Compound, Space group, Case, Functional, Remark, Result
HgPH3, "P21/m, no. 11", "2D sheet, 1L nanosheet", vdW-DF-cx, -, electron affinity 2.83 eV
Rb2MgClBr3 (100) surface, "Immm, no. 71", 12.5 Å thick film, HSE12+SOC, -, calculated smallest direct gap 5.196 eV
Y2H2ClI3, "P3m1, no. 156", "V_H (q = 0) center (site 1 of 2), 32-site supercell", DFT-LDA, -, net spin moment of the cell 0.997 μB; largest spin moment on one atom 0.115 μB
TiCu2Al, "P4mm, no. 99", -, SOGGA, -, density of states within about 0.4 eV of the Fermi level 0.465 states/eV per atom
ordered NaTaSe0.5S1.5, "P3m1, no. 156", -, HSE06 hybrid DFT, -, calculated band gap 0.98 eV
SrPdPO5, "C2/c, no. 15", -, r²SCAN-L, "doubtful: a missing or small moment may come from starting with too little spin, or none", density of states within about 0.4 eV of the Fermi level 0.498 states/eV per atom
Ga3AlN2As2, Pm, "neutral Li interstitial, 32-atom cell", r²SCAN+D3(BJ)-ATM, -, density of states within about 0.4 eV of the Fermi level 0.098 states/eV per atom
Ti2SnPtSe8, "C2/m, no. 12", "2D sheet, 2 monolayers", r²SCAN+D3(BJ), -, cleavage energy 0.38 J/m²
Fe3Pt (0001) surface, "P63/mmc, no. 194", 10.6 Å thick film, r2SCAN meta-GGA, doubtful, spin polarisation near the Fermi level -70.20 %
Cu, "C2/m, no. 12", "Pt_Cu center (site 1 of 2), site fraction 1/27", MACE-MPA-0 (machine-learned potential), -, substitution energy -0.52 eV
TiV2Ir (110) surface, "F-43m, no. 216", 8.5 Å thick film, HSE06 hybrid DFT, -, density of states within about 0.2 eV of the Fermi level 0.696 states/eV per atom
MoPt3Pd3, "P63/m, no. 176", -, DFT (PBEsol), -, bulk modulus 257 GPa
Ga2In3BAsSb5, "Pmm2, no. 25", -, PET-OMAD-S (machine-learned potential), -, bulk modulus 51 GPa
RbBrCl2, "R-3m, no. 166", "I_Br center, site fraction 1/12", DFT-LDA, doubtful: it includes the strain energy of another functional's geometry, substitution energy -0.15 eV
HfTiMn4, F-43m, "Zr substituting for Ti, 1 in 4", DFT (PBEsol), -, substitution energy 0.25 eV
IrRh8, I4/mmm, "(001) surface, 5.7 Å film", mTASK, -, work function 4.33 eV
TiCuAgF8, "P3m1, no. 156", -, r²SCAN+SOC, doubtful: the cell and its end members may not have kept one structure, energy of mixing from TiAg2F8 and TiCu2F8 in the P-3m1 structure 14.24 meV/atom
Hg3ZrSe2Br6 (001) surface, "P21/c, no. 14", 13.5 Å thick film, HSE06 hybrid DFT, -, ionization potential 6.64 eV
Hg2Zn5S6Se, "P1, no. 1", "V_Zn (q = 0) center (site 3 of 5), 28-site supercell", r2SCAN meta-GGA, -, mean outward shift of the defect site's first shell of neighbours -0.066 Å; largest shift of a host atom 0.191 Å
HfSn4S9Se, -, "V_S (q = 0) center (site 9 of 9) in a sheet, 30-site supercell", N12-SX, doubtful, ionization potential 5.91 eV
MgZn2Te3, C2221, "(110) surface, 11.8 Å film", HSE06 hybrid DFT, -, calculated band gap 2.81 eV
PdAu2In, P4/mmm, "neutral In vacancy, 32-atom cell", MVS, -, density of states within about 0.4 eV of the Fermi level 0.336 states/eV per atom
In4GaN5, Imm2, "neutral H interstitial, 30-atom cell, from the pure elements", HSE06 hybrid DFT, doubtful: it includes the strain energy of another functional's geometry, formation energy 0.72 eV
ZrMn6AlIn5, "P-6m2, no. 187", -, DFT (PBEsol), -, formation energy 0.05 eV per atom